{"compound": "Ca5Au4", "space_group": "P21/c", "method": "r2SCAN meta-GGA", "D_calc [g/cm^3]": 6.96, "E_hull (compound itself excluded from the hull) [meV atom⁻¹]": -1, "crystal binding energy relative to isolated atoms [eV per atom]": 3.47, "total DOS at the Fermi energy [per eV per atom]": 0.50}
{"compound": "In3AlO6", "space_group": "R-3", "method": "the study of doping limits (r²SCAN+rVV10, against HSE06's band edges)", "depth of the n-type pinning level below the bottom of the conduction band [eV]": -1.40, "p-type pinning energy relative to the VBM [eV]": 0.83}
{"compound": "maslovite (BiPtTe)", "system": "(100) surface plane", "method": "RPBE", "WF [eV]": 4.21}
{"compound": "Ir2Ni", "space_group": "Immm", "system": "point defect B_{i}", "method": "r2SCAN meta-GGA", "B binding energy (one added atom) [eV]": -0.59, "V(host + one B atom) − V(host) [Å^3]": 9.4, "net spin moment change of the simulation cell after inserting one boron atom [Bohr magnetons]": 0.41}
{"compound": "BaZn", "space_group": "Pm-3m", "system": "(110) surface", "method": "RPBE", "remark": "relaxed again to a volume 8% larger than its try's", "nitrogen adsorption energy calculated with the RPBE functional [eV]": -0.21}
{"compound": "zinc orthosilicate phase IV", "method": "DD-r²SCANH with spin-orbit coupling", "DD-r2SCANH minimum direct gap minus fundamental gap [eV]": 0.00}
{"compound": "orthorhombic monostrontium ruthenate(010) slab", "method": "RPBE", "hydrogen adsorption energy calculated with the RPBE functional [eV]": -0.73}
{"compound": "N6WZr3", "space_group": "Ia-3", "method": "r2SCAN meta-GGA", "formation energy per atom [eV per atom]": -1.39}
{"compound": "C3GaNSi3", "space_group": "Pm", "system": "point defect H_{i}", "method": "r2SCAN meta-GGA", "H binding energy (one added atom) [eV]": -2.92, "V(host + one H atom) − V(host) [Å^3]": 2.3, "net spin moment change of the simulation cell after inserting one hydrogen atom [Bohr magnetons]": 1}
{"compound": "Al2LiPd(331) slab", "space_group": "Fm-3m", "method": "r2SCAN meta-GGA", "WF [eV]": 3.70}
{"compound": "MnO9Sr3Ti2", "space_group": "P4/mmm", "method": "r2SCAN meta-GGA", "bulk modulus B [GPa]": 190}
{"compound": "CuInGeSe4", "space_group": "I-4", "method": "r²SCAN+rVV10", "D_calc [g/cm^3]": 5.35, "E_hull (compound itself excluded from the hull) [meV atom⁻¹]": -4, "crystal binding energy relative to isolated atoms [eV per atom]": 3.54}